Calculated properties

## indium gallium oxide (amorphous, 1 In per 2 Ga), O atom (bonded to 1 In and 2 Ga; 1.82 Å from the defect) at interstitial H (charge -1; as a hydroxyl; nearest metals Ga at 2.4 Å, Ga at 2.6 Å, In at 2.6 Å, Ga at 2.7 Å and In at 3.0 Å)
r2SCAN meta-GGA results
remark: not checked against measurements; a learned potential made the glass; metals trap two of the electrons, and in HSE06 such forms are almost never as stable as charge +1; without the cell's charged background, about 0.2 eV higher per unit of positive charge; with the core hole its sign may differ
initial-state O 1s binding-energy shift (relative to its element's mean in the defect-free film): -0.35 eV
initial-state O 1s binding-energy shift (relative to the same atom without the defect): 0.13 eV

## reaction of RuHCl(CO)$_{3}$ with H$_{2}$ to form RuH$_{2}$(CO)$_{3}$ and HCl in the gas phase
ωB97X-D3(BJ) results
Ru-H distance (new bond in the first product): 1.54 Å
Ru-H Mayer bond order (new bond in the first product): 0.90
Hirshfeld charge on the Ru in the first product: 0.21 e
H-Cl distance (new bond in the second product): 1.28 Å
H-Cl Mayer bond order (new bond in the second product): 0.99

## a shorted capacitor of tetragonal (P4mm) PbTiO3 (001) between Rh(001) electrodes, 16 cation planes thick, ending in TiO2 below and PbO above, fcc Rh strained to fit the film, abrupt single-domain model, at the bottom electrode
PBEsol on r2SCAN+rVV10 geometries results
remark: the same calculation in r2SCAN+rVV10 missed its lab check; carriers spilled into the film in r2SCAN+rVV10, so barriers and fields reflect a pinned band edge, not the interface; includes any change in the interface's bonding
change in the electron barrier on polarization switching (pointing away from the electrode minus toward it): 1.09 eV

## (SH + H)/Ge(100)-(2×1) with one pair on every dimer and all pairs oriented alike along the row, band of the antisymmetric N-C stretch of CH3 bonded to N (3 modes per cell) at the reacting site after the step S-H* + Hf(NMe2)4 → S-Hf(NMe2)3* + HNMe2, simulation cell of 1.3 nm²
r2SCAN+rVV10 results
remark: the product may have lower forms
harmonic wavenumber (intensity-weighted mean): 1180 cm-1

## Ir(CO)/Ir(100)
RPBE//rev-vdW-DF2 results
remark: the same calculation in rev-vdW-DF2 missed its lab check
formation energy (against Ir(s), CH4(g), H2O(g) and H2(g)): 1.51 eV

## amino-functionalized (001) facet of monoclinic-phase HfO$_{2}$, carrying 3.8 NH$_{2}$ bridges and 3.8 OH bridges per nm², surface Hf atom (bonded to 6 O, and to F of the adsorbate; 1.6 Å below the adsorbate-free surface's top heavy atom) beside reacted WF6 (split into F5H2NW (with NH2 from the slab, on Hf and O) and F (on Hf)), adsorbed at an areal density of 0.95/nm²
r2SCAN ΔSCF on r2SCAN+rVV10 geometries results
remark: its lab check passed, but had no case like this; the surface is metastable, as it has a lower form; its calibration, in a metal, may not carry over; other products may be lower; less sure for a transition metal in a compound
core-level Hf 4f7/2 binding energy (from the vacuum level of the adsorbate-free surface, calibrated to one measured line): 21.24 eV

## AlCl3* dissociation into AlCl2* and Cl* on Al-terminated Al3Ti(110) with 15.0 preadsorbed F atoms per nm², 1.4 nm² cell
harmonic transition-state theory on optB88-vdW//rev-vdW-DF2 results
remark: the same calculation in rev-vdW-DF2 missed its lab check on clean surfaces' barriers; the surface itself rearranges; the layer rearranges into a lower form than its reference; an adsorbed state may be short-lived; the saddle has no imaginary mode on a rigid slab; counts from the reactant's rearranged layer; may include a further rebuilding of the surface; may be too fast, as any rise to the separated fragments isn't counted
log10 of the forward rate constant in s⁻¹ (200 °C): 6.5
log10 of the forward rate constant in s⁻¹ (300 °C): 7.5
log10 of the forward rate constant in s⁻¹ (400 °C): 8.2

## indium gallium oxide (amorphous, 1 In per 5 Ga), Ga atom (bonded to 4 O at 1.82 to 1.95 Å), defect-free, melt-quenched sample 8
r2SCAN meta-GGA results
remark: such values missed their lab check; a learned potential made the glass; the sign means little, as η is near 1
quadrupole coupling C_Q of ⁷¹Ga: 22.7 MHz
field-gradient asymmetry η: 0.91

## solid Cr(C15H22)(CO)3 (C15H22 has SMILES Cc1ccc2c(c1)C(C)(C)CCCC2C), molecular solid, space group P212121, 4 formula units in the primitive cell
PBE0-D4//rev-vdW-DF2 results
remark: the same calculation in rev-vdW-DF2 missed its lab check on differences between like compounds
static sublimation energy (no vibrations): 110.7 kJ/mol
sublimation enthalpy at 298 K (estimated as the static energy minus 2RT): 105.7 kJ/mol
D4 dispersion part of the static sublimation energy: 110.1 kJ/mol

## Si2H6 adsorbed on Si-terminated tetragonal WSi2(112) precovered with 9.6 CO per nm², 1.24 nm² cell
RPBE//rev-vdW-DF2 results
remark: the same calculation in rev-vdW-DF2 missed its lab check on clean surfaces; the surface itself rearranges; the layer rearranges into a lower form than its reference; an adsorbed state may be short-lived; the layer has a lower arrangement that the search missed; the search may have missed a lower arrangement of the layer; may include a further rebuilding of the surface; the layer is metastable
adsorption energy (negative if bound): 0.55 eV
change in adsorption energy from the clean surface (positive if weaker): 0.34 eV

## hexagonal GaN, $\mathrm{P_{N}}$-$\mathrm{P_{N}}$ associate, charge 0, Cs symmetry, local vibrational mode: the highest of 4, mainly a stretch of Ga-P, in a phonon gap
RPBE at r2SCAN's lattice results
remark: its lab check passed, but had no case like this
harmonic wavenumber: 488 cm-1

## bare Ag(111), ordered monolayer of the alcohol C8H18O (R-OH → RO* + ½ H2, R = octyl), 5.56 molecules per nm², 2 per cell
rev-vdW-DF2 results
remark: this kind of calculation missed its lab check
monolayer thickness (from the uncoated surface's top atom to the molecules', not counting H): 10.4 Å

## interstitial F at the Σ9 (221)[1-10] symmetric tilt grain boundary in fluorite CoSi2, areal solute density 1/1.27 nm⁻²
DFT (PBEsol) results
remark: not checked against measurements; the two sides sheared, so it depends on the coverage; the fracture surfaces are metastable
Rice-Wang change in the work of separation per solute atom (negative if embrittling) (solute left where the cleavage finds it): -3.02 eV

## gaseous GeBr4, name: germanium tetrabromide
binary-encounter-Bethe (BEB) theory on G0W0 levels//ωB97X-D3(BJ) results
remark: this method missed its lab check
peak total electron-impact ionization cross section: 19.7 Å²

## aqueous [Hf(C$_{2}$O$_{4}$)(OH)(H$_{2}$O)$_{4}$]⁺ ion, pentagonal bipyramidal, singlet, ligand bound by 2 carboxyl O; ligand, in any protonation state: oxalate
B3LYP-D4/C-PCM with 12 explicit outer waters results
mean bond length from Hf to the ligand's carboxyl O: 2.178 Å
mean bond length from Hf to hydroxide: 2.009 Å
mean bond length from Hf to water: 2.214 Å
number of hydrogen bonds donated to the outer waters: 9
number of hydrogen bonds accepted from the outer waters: 3

## N2H4 adsorbed on fluorinated rutile TiO2(110), with 5.2 terminal F and 5.2 bridging F per nm², coverage 0.87 per nm², intact
rev-vdW-DF2//r2SCAN+rVV10 results
remark: not checked against measurements; depends on the slab's thickness; the surface is metastable, as it has a lower form
adsorption energy (negative if bound): -1.09 eV

## sinoite (Si$_{2}$N$_{2}$O), migration of the He interstitial, path: the lowest for long-range travel along one line, charge 0
r2SCAN meta-GGA results
remark: not checked against measurements
migration barrier at a hydrostatic volume change of -1.5%: 0.245 eV
migration barrier at a hydrostatic volume change of +1.5%: 0.217 eV
migration barrier at -2% biaxial strain in the (001) plane: 0.273 eV
migration barrier at +2% biaxial strain in the (001) plane: 0.198 eV
migration barrier at -1% strain under uniaxial stress along [100]: 0.224 eV
migration barrier at +1% strain under uniaxial stress along [100]: 0.237 eV

## the reaction Ru(dmbd)(CO)3* → Ru(CO)3* + dmbd* on Ru(0001) precovered with 10.1 H per nm², 1.59 nm² cell, dmbd: 2,3-dimethylbutadiene
RPBE//rev-vdW-DF2 results
remark: a ligand is bound by another atom than usual; the search may have missed a lower arrangement of the layer; a lower path may have been missed; only an estimate, as no saddle converged
activation barrier from the adsorbed reactant: 0.35 eV

## hydroxylated α-Al$_{2}$O$_{3}$(0001) (15.3 bridging OH/nm²), band of the symmetric C-H stretch of CH3 bonded to O (2 modes per cell) at the reacting site after the step O-H* + SiPh(OMe)3 → O-SiPh(OMe)2* + MeOH, simulation cell of 1.4 nm²
r2SCAN+rVV10 results
remark: such values missed their lab check in r2SCAN+rVV10; the product may have lower forms
harmonic wavenumber (intensity-weighted mean): 2997 cm-1
anharmonic wavenumber (Morse estimate): 2863 cm-1
harmonic wavenumber with D in place of H: 2145 cm-1

## monoclinic HfO$_{2}$, space group P21/c, with Mg on 3.12% and Ta on 6.25% of cation sites, zero pressure, one Hf$_{29}$Ta$_{2}$MgO$_{64}$ SQS
r2SCAN+rVV10 results
mean Bader charge of Ta: 3.04 e
mean Bader charge of Hf: 2.72 e
mean Bader charge of Mg: 1.78 e
mean Bader charge of O: -1.36 e

## (101) surface of α-cristobalite SiO$_{2}$ with 4.9 Q³ silanols/nm², band of the Si-O stretch of O bonded to Hf and Si (mixed with the C-C stretch of CH3 bonded to C; one mode per cell) at the reacting site after the step O-H* + Hf(NEt2)4 → O-Hf(NEt2)3* + HNEt2, simulation cell of 1.6 nm²
r2SCAN+rVV10 results
remark: the product may have lower forms
mean length of the stretching bonds: 1.592 Å
Cartesian force constant between the bond's two atoms (along the bond): 28.9 eV/Å²
share of the named motion in the band: 26 %

## amorphous In-Zn oxide (In:Zn = 2:1), O atom (of a hydroxyl; neighbours Zn at 1.96 Å (which has 4 O), In at 2.30 Å (6 O), In at 2.30 Å (5 O); H at 0.975 Å; 0.98 Å from the defect) at interstitial H (charge +1; as a hydroxyl; nearest metals In at 2.6 Å, Zn at 2.6 Å, In at 2.7 Å, In at 2.7 Å and In at 3.0 Å)
LAK with a full core hole on r2SCAN geometries results
remark: such values missed their lab check; a learned potential made the glass; includes a lasting rearrangement of the glass
shift of the onset of the O K-edge absorption (relative to the same atom without the defect): 1.97 eV
shift of the centroid of the O K-edge absorption (relative to the same atom without the defect): 1.28 eV

## Si(100)-(2×1), with one H on each dimer atom, band of the skeletal bend at Si bonded to B and three Si (mixed with the torsion of BH2 bonded to B; motion of the slab's own bonds; one mode per cell) at the reacting site after the step Si-H* + B2H6 → Si-B2H5* + H2, 1.2 nm² cell
rev-vdW-DF2 results
remark: the product may have lower forms
harmonic wavenumber: 449 cm-1

## AlCl3 adsorbed on Al-terminated RuAl(100) precovered with 2.5 Me-amd per nm², 1.61 nm² cell, Me-amd: N,N'-dimethylacetamidinate
rev-vdW-DF2 results
remark: this method missed its lab check on clean surfaces; the layer rearranges into a higher form than its reference, and a lower one may exist
adsorption energy (negative if bound): -2.39 eV